metathesis reaction ZrH3Cl + AlH3 → ZrH4 + AlH2Cl in the gas phase by collision-limit rate theory on ωB97M-V//ωB97X-D3(BJ) (remark: not checked against measurements; no saddle was found, and the real rate may be far lower; the pair may be trapped as a complex) → decadic logarithm of an upper limit on the probability that a collision results in reaction at 100 °C in the high-pressure limit -8.4, decadic logarithm of an upper limit on the probability that a collision results in reaction at 200 °C in the high-pressure limit -6.7, decadic logarithm of an upper limit on the probability that a collision results in reaction at 300 °C in the high-pressure limit -5.5, decadic logarithm of an upper limit on the probability that a collision results in reaction at 400 °C in the high-pressure limit -4.7